formula, symmetry, theory, remark, electron effective mass m* [m_0]
FrAg₃S₂, "P3̄m1, No. 164", TM, doubtful: it relaxed to a cell whose proportions differ from the given one's by over 8%, 0.54
PbGe₂S₆, "Fdd2, No. 43", GGA-PBEsol, doubtful, 0.64
RbLiCdO₂, "P3m1, No. 156", MVS, -, 0.35
Sc₃Se₂SF₃, "R32, No. 155", r²SCAN, -, 0.37
CaAl₂Se₄, "I422, No. 97", r²SCAN, -, 0.42
Mg₃Zn₂Se₂Te₃, "R3m, No. 160", LDA+U, -, 0.15
Zn₂Cd₂SSe₂Te, "Cm, No. 8", r²SCAN, -, 0.12
Na₂Li₂Cl₃Br, "P4/mmm, No. 123", LDA (VWN), -, 0.38
Cd₂Hg₂ZnS₅, "Cm, No. 8", r²SCAN, -, 0.11
Ba₂GaTaO₆, "Fm3̄m, No. 225", r2SCAN+rVV10, doubtful, 1.21
LiCuAl2SeTe3, P1, GGA-PBEsol, -, 0.18
V₄I₅Br₃, "Cm, No. 8", r2SCAN+D3(BJ), not the ground state; doubtful, 2.52
Ca₄GeTe₅, "I4/mmm, No. 139", r²SCAN, -, 0.15
AgCuF₆, "P312, No. 149", r²SCAN, -, 1.62
In₂Ga₃PAs₄, "R3m, No. 160", r²SCAN, -, 0.04
MgHg₂Te₃, "Imm2, No. 44", OFR2, -, 0.05
CdAsSe3, R-3, HSE06+D3(BJ), -, 0.20
K₂RbLaI₆, "R3, No. 146", GGA-PBEsol, doubtful, 3.15
InGa₅P₆, "R3, No. 146", r²SCAN, -, 0.18
LiAgGa₂S₄, "I4̄, No. 82", GGA-PBEsol, -, 0.22
InAl2AsSb2, P3m1, HSE, -, 0.10
Ba₃In₂As₃P, "C2, No. 5", GGA-PBEsol, -, 0.16
Li₂CdSiS₂Te₂, "Fmm2, No. 42", r²SCAN, doubtful, 0.30
RbCa₂TaO₅, "Immm, No. 71", r2SCAN+D3(BJ)-ATM, -, 1.06